Simulation summary

Q: What does DFT (r2SCAN) give for Mg2Ge3ZnS6 [#10]?
A: The min. S–1NN distance is 2.610 Å and the longest S bond length in the first coordination shell is 2.663 Å.

Task: estimate the DFT (r2SCAN) result for AgCNS [C2/c].
Answer: min. S–1NN distance 1.638 Å and longest S bond length in the first coordination shell 1.638 Å

Q: What does r²SCAN+D3(BJ) give for C12H12S4 [#14]?
A: The min. S–1NN distance is 1.737 Å and the longest S bond length in the first coordination shell is 1.766 Å.

Task: estimate the DFT (r2SCAN) result for Cu4PbSiS4Se2 [#8].
Answer: min. S–1NN distance 2.160 Å and longest S bond length in the first coordination shell 2.371 Å

Task: estimate the r²SCAN+D3(BJ) result for Ta5S8 [C2/m].
Answer: min. S–1NN distance 2.423 Å and longest S bond length in the first coordination shell 2.531 Å

Q: What does hybrid DFT (HSE06) give for Cs2SiS3 [#12]?
A: The min. S–1NN distance is 2.071 Å and the longest S bond length in the first coordination shell is 2.198 Å.

Q: What does r²SCAN+D3(BJ) give for dimercury sulfate [#13]?
A: The min. S–1NN distance is 1.457 Å and the longest S bond length in the first coordination shell is 1.508 Å.

Q: What does hybrid DFT (HSE06) give for wurtzite-kesterite CZSiS?
A: The min. S–1NN distance is 2.134 Å and the longest S bond length in the first coordination shell is 2.376 Å.

Q: What does r²SCAN+D3(BJ) give for C6H9N3S2 [P21]?
A: The min. S–1NN distance is 1.674 Å and the longest S bond length in the first coordination shell is 1.675 Å.

Q: What does r²SCAN+D3(BJ) give for W2ReS4Se2 [#8]?
A: The min. S–1NN distance is 2.374 Å and the longest S bond length in the first coordination shell is 2.414 Å.

Q: What does HSE06+D3 give for hafnium trisulphide [#11]?
A: The min. S–1NN distance is 2.056 Å and the longest S bond length in the first coordination shell is 2.695 Å.

Q: What does HSE06+D3 give for In2Ga2SSe3 [#6]?
A: The min. S–1NN distance is 2.375 Å and the longest S bond length in the first coordination shell is 2.553 Å.

Task: estimate the DFT (r2SCAN) result for TaWS5 [C2/c].
Answer: min. S–1NN distance 2.314 Å and longest S bond length in the first coordination shell 2.956 Å

Q: What does hybrid DFT (HSE06) give for Cu2HgZrS2Te2 [#5]?
A: The min. S–1NN distance is 2.330 Å and the longest S bond length in the first coordination shell is 2.646 Å.

Task: estimate the r²SCAN+D3(BJ) result for MoReS4 [#11].
Answer: min. S–1NN distance 2.333 Å and longest S bond length in the first coordination shell 2.507 Å

Task: estimate the DFT (r2SCAN) result for ZnCdHg4S2Se4 [#8].
Answer: min. S–1NN distance 2.341 Å and longest S bond length in the first coordination shell 2.598 Å

Q: What does DFT (r2SCAN) give for Sn6S5 [#12]?
A: The min. S–1NN distance is 2.634 Å and the longest S bond length in the first coordination shell is 3.377 Å.

Task: estimate the hybrid DFT (HSE06) result for Ir2Sn2SeS [#7].
Answer: min. S–1NN distance 2.344 Å and longest S bond length in the first coordination shell 2.656 Å

Task: estimate the DFT (PBEsol) result for BiTeS [#12].
Answer: min. S–1NN distance 2.680 Å and longest S bond length in the first coordination shell 2.987 Å

Task: estimate the DFT (PBEsol) result for U2CoS5 [#15].
Answer: min. S–1NN distance 2.319 Å and longest S bond length in the first coordination shell 2.729 Å

Task: estimate the hybrid DFT (HSE06) result for Cd2Zn4STe2Se3 [#8].
Answer: min. S–1NN distance 2.345 Å and longest S bond length in the first coordination shell 2.561 Å

Task: estimate the DFT (r2SCAN) result for Y6CP2S3 [#12].
Answer: min. S–1NN distance 2.762 Å and longest S bond length in the first coordination shell 2.980 Å

Q: What does HSE06+D3 give for HfZrSn2S8 [#10]?
A: The min. S–1NN distance is 2.533 Å and the longest S bond length in the first coordination shell is 2.607 Å.

Q: What does r²SCAN+rVV10 give for PtVMoS6 [#8]?
A: The min. S–1NN distance is 2.315 Å and the longest S bond length in the first coordination shell is 2.516 Å.